Ga1 I1 Y1 [P$\bar{3}$m1], p-type conduction | r²SCAN with spin–orbit coupling (remark: The undoped crystal's own electrons and holes change the coefficient by 10 μV/K or more up to 10²¹ per cm³ at 300 K, up to 10²¹ at 600 K and up to 10²¹ at 900 K, and the second set's often at heavier doping and lower temperature too. Those values, of which some even have their sign reversed, hang on the overlap, and on giving electrons and holes the same relaxation time. r2SCAN can close a real gap. HSE06 gives these bands no gap) | thermoelectric power at 600 K and a carrier density of 1e+18 cm⁻³: -66 uV/K | thermoelectric power at 600 K and a carrier density of 1e+19 cm⁻³: -66 uV/K | thermoelectric power at 600 K and a carrier density of 1e+20 cm⁻³: -66 uV/K | thermoelectric power at 600 K and a carrier density of 1e+21 cm⁻³: -9 uV/K
Be1 Mg1 Se2 [I$\bar{4}$2d], conduction electrons | HSE06 with spin–orbit coupling | thermoelectric power at 600 K and a carrier density of 1e+18 cm⁻³: -461 uV/K | thermoelectric power at 600 K and a carrier density of 1e+19 cm⁻³: -267 uV/K | thermoelectric power at 600 K and a carrier density of 1e+20 cm⁻³: -108 uV/K
Bi1 O3 Sb1 [Pnnm], conduction electrons | r²SCAN with spin–orbit coupling | thermoelectric power at 600 K and a carrier density of 1e+18 cm⁻³: -631 uV/K | thermoelectric power at 600 K and a carrier density of 1e+19 cm⁻³: -433 uV/K | thermoelectric power at 600 K and a carrier density of 1e+20 cm⁻³: -239 uV/K | thermoelectric power at 600 K and a carrier density of 1e+21 cm⁻³: -80 uV/K
Rb2U2O7 [P21/c], electrons | r²SCAN with spin–orbit coupling | thermoelectric power at 600 K and a carrier density of 1e+18 cm⁻³: -673 uV/K | thermoelectric power at 600 K and a carrier density of 1e+19 cm⁻³: -474 uV/K | thermoelectric power at 600 K and a carrier density of 1e+20 cm⁻³: -276 uV/K | thermoelectric power at 600 K and a carrier density of 1e+21 cm⁻³: -88 uV/K
cubic cesium strontium chloride [Pm$\bar{3}$m], conduction electrons | HSE06 with spin–orbit coupling | thermoelectric power at 600 K and a carrier density of 1e+18 cm⁻³: -471 uV/K | thermoelectric power at 600 K and a carrier density of 1e+19 cm⁻³: -276 uV/K | thermoelectric power at 600 K and a carrier density of 1e+20 cm⁻³: -108 uV/K
cubic PbZrO3 [Pm-3m], electrons | HSE06 with spin–orbit coupling | thermoelectric power at 600 K and a carrier density of 1e+18 cm⁻³: -536 uV/K | thermoelectric power at 600 K and a carrier density of 1e+19 cm⁻³: -339 uV/K | thermoelectric power at 600 K and a carrier density of 1e+20 cm⁻³: -158 uV/K | thermoelectric power at 600 K and a carrier density of 1e+21 cm⁻³: -48 uV/K
NaSCN·2H$_2$O [C2/c], p-type conduction | r²SCAN with spin–orbit coupling | thermoelectric power at 600 K and a carrier density of 1e+18 cm⁻³: 729 uV/K | thermoelectric power at 600 K and a carrier density of 1e+19 cm⁻³: 530 uV/K | thermoelectric power at 600 K and a carrier density of 1e+20 cm⁻³: 332 uV/K | thermoelectric power at 600 K and a carrier density of 1e+21 cm⁻³: 138 uV/K
PZT 50/50 [R3m], conduction electrons | HSE06 with spin–orbit coupling | thermoelectric power at 600 K and a carrier density of 1e+18 cm⁻³: -612 uV/K | thermoelectric power at 600 K and a carrier density of 1e+19 cm⁻³: -415 uV/K | thermoelectric power at 600 K and a carrier density of 1e+20 cm⁻³: -233 uV/K | thermoelectric power at 600 K and a carrier density of 1e+21 cm⁻³: -117 uV/K